| formula | space group | method | result |
|---|---|---|---|
| Ni<sub>2</sub>Pd<sub>3</sub>Cu<sub>2</sub>Au | No. 99 | DFT (r2SCAN) | ΔH<sub>f</sub> -0.04 eV atom⁻¹ |
| Co2ZrAl | Fm-3m | DFT (r2SCAN) | elastic shear modulus 99 GPa; Young's modulus 244 GPa |